Calculated properties

## B2 Bi24 O39 (space group R3, no. 146)
r2SCAN results
ΔE_f: -1.38 eV atom⁻¹

## Cr1 Ga1 Se3 (space group P31c, no. 159)
r2SCAN+rVV10 results
remark: the magnetic order is undecided
maximum local magnetic moment: 2.93 μ_B
saturation magnetization: 0.30 T
energy by which FM order is favored over the best competing order: 0.0 meV per magnetic atom

## defect chalcopyrite ZnGa₂Se₄
derived from HSE06, and from the study of doping limits (r2SCAN+rVV10, against HSE06's band edges) results
energy span from the hole-doping limit to the electron-doping limit: 1.41 eV

## Ag16 Ge8 Mg7 Pb1 Se32 (space group P1, no. 1)
HSEsol results
atomic volume: 25.4 Å³ per atom

## B2 Be1 O4(10-11) surface (space group R-3, no. 148)
r2SCAN results
surface formation energy: 1.52 J/m^2

## SrLa2O4 (space group R-3m)
r2SCAN+U results
ΔE_f: -3.54 eV atom⁻¹

## Au3 Ta1 Te4 (space group P-43m, no. 215)
r2SCAN+rVV10 results
shear modulus G: 18 GPa
Young's modulus (Y): 45 GPa

## V3O7 (space group P21/c)
r2SCAN+U results
bulk elastic modulus: 62 GPa

## Ir3 Si2 (space group P-3m1, no. 164)
r2SCAN results
crystal density: 14.90 g/cm^3
atomization energy per atom: 6.82 eV atom⁻¹
density of states at the Fermi level: 0.196 per eV per atom
experiment: Ir3 Si2 (hexagonal, P63/mmc): density = 15.22 g/cm³

## TlGd4Al3Ta2O16 (space group P21/c)
r2SCAN+rVV10 results
remark: the magnetic order is undecided
magnetization M: 0.00 μB per atom

## Ir1 O6 Sr3(11-1) surface (space group P2₁/c, no. 14)
r2SCAN results
surface formation energy: 1.09 J/m^2

## N4 Y2 Zr3 (space group R-3m, no. 166)
r2SCAN results
bulk elastic modulus: 161 GPa

## CuZn3B6O13 (space group Cm)
r2SCAN+U results
shear modulus G: 89 GPa
Young's modulus (Y): 233 GPa

## Al2 Be1 N4 Si1 (space group Pc, no. 7), Coᵢ
the study of a defect (r2SCAN, against HSE06's band edges) results
mid-gap defect formation energy in the most favourable chemical-potential limit: 5.76 eV
Co_i formation energy (E_F at midgap, elemental Co reference): 5.76 eV

## Ge2 Se1 Te1 (space group R3m, no. 160)
the study of doping limits (r2SCAN+rVV10, against HSE06's band edges) results
VBM-referenced Fermi energy at the hole-doping limit: -0.48 eV
n-type Fermi-level limit below E_C: 0.58 eV

## AuCu3-type LaSn₃
r2SCAN results
crystal density: 7.43 g/cm^3
decomposition energy (negative if stable): 3 meV atom⁻¹
atomization energy per atom: 3.99 eV atom⁻¹
density of states at the Fermi level: 0.71 per eV per atom